Simulation summary

According to transition-state theory on rev-vdW-DF2//r²SCAN+rVV10, the reaction N-H* + Ru(PhEt)(Et-chd) → N-Ru(Et-chd)(PhEt·H)* (Ru(PhEt)(Et-chd) = (1-ethyl-1,4-cyclohexadiene)(ethylbenzene)ruthenium) on amorphous Si3N4 with 4.3 F and 4.3 NH per nm² (1.16 nm² cell, gas at 10 Pa) (remark: this method missed its lab check on sticking probabilities; a higher saddle may lie on the way; a lower path may exist; crowded by its periodic images; its edge-sharing tetrahedra may be unusually reactive; one patch of a glass that a learned potential made; the slab has a lower form; with estimated vibrations) has a log10(k/s⁻¹) from the adsorbed state at 250 °C of -7.0.